Computed values

crystal  space group  system  theory  remark  γ$_{surf}$ [J/m²]
rhombohedral As$_{10}$Se$_3$  R$\bar{3}$m  (0001) surface  r2SCAN+D4  -  0.16
monoclinic Sr$_2$LaSbO$_6$  P2$_1$/c  (10$\bar{1}$) surface  DFT (r2SCAN)  -  1.06
rhombohedral La$_3$TbO$_6$  R$\bar{3}$  (21$\bar{3}$4) surface  DFT (r2SCAN)  -  0.98
tetragonal Al$_2$SiTe  I$\bar{4}$2d  (110) surface  DFT (r2SCAN)  -  0.73
SbSiTe3  R-3  (0001) surface  r2SCAN+D3  -  0.15
Cs2PtTe2  Immm  (031) surface  r2SCAN+rVV10  -  0.40
cubic SrAuGa  P2$_1$3  (211) surface  DFT (r2SCAN)  -  0.82
orthorhombic Ga$_5$P$_3$Te$_3$  Pmm2  (120) surface  DFT (r2SCAN)  -  0.57
tetragonal Zr$_4$AlGe  I422  (112) surface  DFT (r2SCAN)  -  1.92
trigonal MgHg$_7$O$_8$  P3m1  (10$\bar{1}$1) surface  DFT (r2SCAN)  perhaps lowered by a distortion  0.32
triclinic SrLaEuNbO$_6$  P$\bar{1}$  (110) surface  DFT (r2SCAN)  perhaps lowered by a distortion  0.92
cubic MnGa$_4$  Im$\bar{3}$m  (411) surface  DFT (r2SCAN)  -  1.24
orthorhombic ScBC  Cmcm  (111) surface  DFT (r2SCAN)  -  1.28
monoclinic Mg$_2$Nb$_2$O$_7$  C2/m  (110) surface  DFT (r2SCAN)  -  0.96
B2 PdAl  Pm-3m  (110) surface  DFT (r2SCAN)  -  1.33
orthorhombic Y$_3$GaO$_6$  Cmc2$_1$  (110) surface  DFT (r2SCAN)  -  1.12
tetragonal Ti$_4$WIr$_3$  I4/mmm  (314) surface  DFT (r2SCAN)  -  2.72
cubic Fe$_2$CrAl  Fm$\bar{3}$m  (110) surface  DFT (r2SCAN)  -  2.20
URuSi  Pnma  (010) surface  DFT (r2SCAN)  -  1.63
orthorhombic CdSnAsP  I2$_1$2$_1$2$_1$  (010) surface  DFT (r2SCAN)  -  0.67
orthorhombic ZrNiIr  Imma  (103) surface, NSP calculation  DFT (r2SCAN)  -  2.35
half-Heusler MnPtSn  F$\bar{4}$3m  (311) surface  DFT (r2SCAN)  -  1.29
Zn2TeS  P-4m2  (100) surface  r2SCAN+rVV10  -  0.46
monoclinic Rb$_2$Sb$_3$Te$_6$  C2/m  (11$\bar{2}$) surface  r2SCAN+rVV10  perhaps lowered by a distortion  0.29